InMn2O7Y (Imma)
functional: DFT-HSE06
remark: without LO-TO splitting
ω_max(Γ): 757 1/cm